Computed values

Q: What does HSE06 give for monoclinic Ba2BiSbO6?
A: The photon energy at which the absorption coefficient reaches 10 μm⁻¹ is 3.942 eV, the reflectivity R(λ = 589 nm) is 14.26 %, the real part of the complex refractive index at 589 nm is 2.213, the k at 589 nm is 0.000, the real part of the complex refractive index at 193 nm is 2.044 and the k at 193 nm is 0.827.

Q: What does HSE06 give for Cu3AgHg2Si2Se4Te4 (C2)?
A: The photon energy at which the absorption coefficient reaches 10 μm⁻¹ is 1.920 eV, the reflectivity R(λ = 589 nm) is 36.97 %, the real part of the complex refractive index at 589 nm is 3.880, the k at 589 nm is 0.898, the real part of the complex refractive index at 193 nm is 2.052 and the k at 193 nm is 1.923.

Task: estimate the evGW0@r2SCAN result for MgAs3P (#7).
Answer: photon energy at which the absorption coefficient reaches 10 μm⁻¹ 2.210 eV, reflectivity R(λ = 589 nm) 34.32 %, real part of the complex refractive index at 589 nm 3.793, k at 589 nm 0.355, real part of the complex refractive index at 193 nm 1.882 and k at 193 nm 2.726

Task: estimate the r2SCAN result for SnSeO5 (#15).
Answer: photon energy at which the absorption coefficient reaches 10 μm⁻¹ 4.120 eV, reflectivity R(λ = 589 nm) 9.867 %, real part of the complex refractive index at 589 nm 1.916, k at 589 nm 0.000, real part of the complex refractive index at 193 nm 2.024 and k at 193 nm 0.574

Task: estimate the PBEsol result for Hg2V2O7 (C2/m).
Answer: photon energy at which the absorption coefficient reaches 10 μm⁻¹ 2.124 eV, reflectivity R(λ = 589 nm) 26.28 %, real part of the complex refractive index at 589 nm 3.034, k at 589 nm 0.436, real part of the complex refractive index at 193 nm 1.598 and k at 193 nm 1.570

Task: estimate the HSE06 result for Y4N2STe2 (#12).
Answer: photon energy at which the absorption coefficient reaches 10 μm⁻¹ 3.161 eV, reflectivity R(λ = 589 nm) 23.66 %, real part of the complex refractive index at 589 nm 2.885, k at 589 nm 0.156, real part of the complex refractive index at 193 nm 2.156 and k at 193 nm 1.836

Q: What does r2SCAN give for B4AsP3 (#215)?
A: The photon energy at which the absorption coefficient reaches 10 μm⁻¹ is 3.672 eV, the reflectivity R(λ = 589 nm) is 27.06 %, the real part of the complex refractive index at 589 nm is 3.168, the k at 589 nm is 0.015, the real part of the complex refractive index at 193 nm is 3.405 and the k at 193 nm is 4.334.

Task: estimate the PBEsol result for Zn3As2O8 (#2).
Answer: photon energy at which the absorption coefficient reaches 10 μm⁻¹ 3.759 eV, reflectivity R(λ = 589 nm) 12.82 %, real part of the complex refractive index at 589 nm 2.115, k at 589 nm 0.003, real part of the complex refractive index at 193 nm 2.103 and k at 193 nm 0.645

Experiment gives MgSO4 (orthorhombic) a refractive index of 1.56 (at 589 nm, 298 K).
Q: What does SCAN give for MgSO4 (#82)?
A: The photon energy at which the absorption coefficient reaches 10 μm⁻¹ is 8.544 eV, the reflectivity R(λ = 589 nm) is 3.148 %, the real part of the complex refractive index at 589 nm is 1.431, the k at 589 nm is 0.000, the real part of the complex refractive index at 193 nm is 1.547 and the k at 193 nm is 0.000.

Q: What does HSE06 give for Al2SeSTe (#9)?
A: The photon energy at which the absorption coefficient reaches 10 μm⁻¹ is 3.744 eV, the reflectivity R(λ = 589 nm) is 17.39 %, the real part of the complex refractive index at 589 nm is 2.431, the k at 589 nm is 0.000, the real part of the complex refractive index at 193 nm is 2.566 and the k at 193 nm is 2.007.

Task: estimate the GW (G0W0@r2SCAN) result for La4Cu4S7O (#160).
Answer: photon energy at which the absorption coefficient reaches 10 μm⁻¹ 2.698 eV, reflectivity R(λ = 589 nm) 21.25 %, real part of the complex refractive index at 589 nm 2.711, k at 589 nm 0.000, real part of the complex refractive index at 193 nm 2.082 and k at 193 nm 1.327

Task: estimate the EV93 result for Na3AgAl2B2S8 (#5).
Answer: photon energy at which the absorption coefficient reaches 10 μm⁻¹ 4.104 eV, reflectivity R(λ = 589 nm) 16.51 %, real part of the complex refractive index at 589 nm 2.369, k at 589 nm 0.000, real part of the complex refractive index at 193 nm 2.422 and k at 193 nm 1.664